low-density amorphous InGaZnO$_{4}$ (4.75 g/cm³), mean spectrum of 8 random O atoms, defect-free, melt-quenched sample 4, broadened by 1 eV, energy scale aligned to the experimental peak of ZnO; LAK with a full core hole on r2SCAN geometries (remark: not checked against measurements; a learned potential made the glass); O K-edge XAS cross section at the maximum of the sole peak: 0.92 Mb
amorphous oxide with a metal composition of In:Ga:Zn = 5:1:6, O atom (neighbours Ga at 1.82 Å (which has 4 O), Zn at 1.90 Å (4 O), Zn at 1.95 Å (5 O)), defect-free, melt-quenched sample 2, broadened by 1 eV, energy scale aligned to the experimental peak of ZnO; r2SCAN with a full core hole (remark: not checked against measurements; a learned potential made the glass); O K-edge σ$_{abs}$ at peak 1 of 3: 0.98 Mb; O K-edge XAS peak cross-section (peak 2 of 3): 0.79 Mb; O K-edge NEXAFS cross section at the 3rd of 3 maxima: 0.82 Mb